DFT results

Formula, Symmetry, System, Theory, Remark, Average Poisson strain [%]
wurtzite InSb, P63mc, +2.4% uniaxial strain along [0001], r2SCAN meta-GGA, -, -0.417
MoNbS₈W₂, No. 156, [1-100] axis strained uniaxially by -2.4%, r2SCAN+rVV10, -, 0.516
ordered In₀.₈₇₅Ga₀.₁₂₅Sb, No. 115, [110] axis strained uniaxially by -1.6%, r2SCAN meta-GGA, -, 0.583
LaIrPdSb2, P4/nmm, -1.5% uniaxial strain along [001], r2SCAN meta-GGA, -, 0.625
HfNi₂Si₂, No. 139, [110] axis strained uniaxially by -0.5%, r2SCAN meta-GGA, -, 0.144
Hf6RhPb2, P-62m, +1% uniaxial strain along [0001], r2SCAN meta-GGA, -, -0.340
YPt2Sn, P63/mmc, +3% uniaxial strain along [1-100], r2SCAN meta-GGA, -, -1.006
Ca₃Pt₄Y, No. 139, [001] axis strained uniaxially by -1.5%, r2SCAN meta-GGA, -, 0.498
AgAl₄Cu₂Ir, No. 156, [0001] axis strained uniaxially by -0.8%, r2SCAN meta-GGA, -, 0.156
1T-Te₂Zr, No. 164, [1-100] axis strained uniaxially by -1.6%, r2SCAN+D3(BJ), -, 0.325
AgHfPd, No. 107, [110] axis strained uniaxially by -1%, r2SCAN meta-GGA, -, 0.260
O₃SZn₄, No. 121, [110] axis strained uniaxially by +0.8%, HSE06 hybrid DFT, -, -0.168
Cu₅GaZn₂, No. 139, [110] axis strained uniaxially by +2.4%, r2SCAN meta-GGA, -, -1.035
C₈Nb₃Si₅, No. 156, [1-100] axis strained uniaxially by +1.2%, r2SCAN meta-GGA, -, -0.252
zircon-type BiO₄V, -, [001] axis strained uniaxially by +0.75%, HSE06 hybrid DFT, -, -0.275
ordered In₀.₈₇₅Al₀.₁₂₅Sb, No. 25, [001] axis strained uniaxially by -3%, r2SCAN meta-GGA, "doubtful: the cells may differ in a second way, such as a distortion that only some of them made, so their differences needn't come from the stated change", 1.648
CoFe₂Mn, No. 123, [001] axis strained uniaxially by +1.5%, DFT (PBEsol), -, -0.640
P₂ScZr, No. 166, [0001] axis strained uniaxially by +1.2%, r2SCAN meta-GGA, -, -0.346
Ga₂In, No. 139, [100] axis strained uniaxially by +1%, r2SCAN meta-GGA, "doubtful: the k-mesh, or the interpolation on it, may be too coarse", -0.282
Hf₃MgN₄, No. 139, [001] axis strained uniaxially by +1.5%, r2SCAN meta-GGA, -, -0.244
As₂Sc₃Se, No. 194, [0001] axis strained uniaxially by +1.5%, r2SCAN meta-GGA, -, -0.383
Ag₂AuPt, No. 166, [0001] axis strained uniaxially by -2.4%, r2SCAN meta-GGA, -, 0.794
HfPtS₃Te, No. 156, [0001] axis strained uniaxially by +3%, r2SCAN+rVV10, -, -0.203
LiBSe2, I-42d, -1.5% uniaxial strain along [001], HSE06 hybrid DFT, -, 0.549
InGa3Sb2As2, P3m1, +2.4% uniaxial strain along [1-100], r2SCAN meta-GGA, -, -0.543
ordered Sn₀.₈Ge₀.₂Te, No. 139, [001] axis strained uniaxially by +3%, r2SCAN meta-GGA, -, -0.042
3R-NbS₂, -, [11-20] axis strained uniaxially by +3%, r2SCAN+D3(BJ), -, -0.713
Mg₂PbSn₂Te₅, No. 107, [110] axis strained uniaxially by +3%, HSE06 hybrid DFT, -, -0.268
MAX-phase AlNTi₂, -, [0001] axis strained uniaxially by +1.6%, r2SCAN meta-GGA, -, -0.347
Mo₂Ru₃, No. 156, [0001] axis strained uniaxially by +0.75%, r2SCAN meta-GGA, -, -0.189
LaPb₂PtSi, No. 107, [110] axis strained uniaxially by -1.2%, r2SCAN meta-GGA, -, 0.409
As₄Te₃, No. 166, [0001] axis strained uniaxially by -3%, r2SCAN+D3(BJ), -, 0.606